Simulation summary

Compound & Symmetry & Case & Method & Remark & Result \\
\hline
ordered Hf$_{0.5}$Zr$_{0.5}$O$_2$ & Pc & vacancy-Sc pair (V$_{O}$–Sc$_{Hf}$), at an O site coordinated by 2 Hf and 1 Zr (mean distance 2.11 Å), magnetic moment 1 μB in charge state -2 and 0 μB in charge state -3, metastable configuration in charge state -2 & DD-r2SCAN & the pair isn't bound at some charges; the host also self-traps holes; such values missed their lab check & free-to-bound emission linewidth at 0 K (hole capture in charge state -3) 0.42 eV \\
α-Al$_2$O$_3$ & R$\bar{3}$c & As incorporated on the O sublattice (As$_{O}$), net spin moment: 1 μB for charge +4, 0 μB for charge +3 & hybrid DFT (HSE06) & it has rearranged away from the named sites; an unsure charge correction; such values missed their lab check & free-to-bound emission linewidth at 0 K (electron capture in charge state +4) 0.68 eV; free-to-bound emission linewidth at 0 K (hole capture in charge state +3) 0.71 eV \\